First-principles data

## orthorhombic CuGeO3, freestanding sheet, 1 layer
LDA results
remark: not the ground state; doubtful
work function: 6.7 eV

## ordered Hf0.5Zr0.5SeTe (No. 164), neutral zirconium vacancy, 48-atom cell
LDA results
remark: doubtful: the cell, or its vacuum, may be too small for this result
DOS within ~0.4 eV of EF: 0.264 states/eV per atom

## PtIn5 (I4/mcm), (100) surface, 7.0 Å film
HSE06 results
work function: 4.0 eV

## Sr2MgAg3Bi4 (No. 115), neutral silver vacancy (4-fold site), 30-atom cell
HSE06 results
DOS within ~0.4 eV of EF: 0.142 states/eV per atom

## CaMoO3 (Pnma), Sb substituting for Ca, 12.5% Sb
PBEsol results
DOS within ~0.4 eV of EF: 0.512 states/eV per atom

## MgHf4In5 (No. 123), (101) face, 12.2 Å film
PET-OMAD-S (machine-learned potential) results
E_surf: 1.4 J m⁻²

## Ag2CdSiS3Te (No. 8), (010) face, 11.8 Å film
optB88-vdW results
electron affinity: 4.3 eV

## alpha-PbO2-type GeO2, substitutional boron on the germanium site, 1 in 8
vdW-DF2 results
calculated largest Eg near the Fermi energy: 0.469 eV
calculated electronic gap between occupied and empty levels: 0.132 eV
lab value: undoped GeO2 (amorphous): optical gap 5.6 eV (absorption edge, fused glass)

## SrTl2AsP (P1)
PET-OMAD-S (machine-learned potential) results
transverse elastic wave velocity in the polycrystal: 1.858 km/s
θD^el: 201.8 K

## V5Ru6Si (Cmmm)
OFR2 results
DOS within ~0.4 eV of EF: 1.056 states/eV per atom

## Cs2TaBr4I2 (No. 139)
TM results
enthalpy of formation: -1.4 eV/atom

## ScNb2B6 (P6/mmm)
PET-MAD-S 1.6 (machine-learned potential) results
polycrystalline shear modulus in the Voigt-Reuss-Hill approximation: 187.8 GPa
aggregate Young's modulus Y (VRH): 428.3 GPa
C11: 453.8 GPa
C12: 28.33 GPa
C13: 122.0 GPa
C33: 334.5 GPa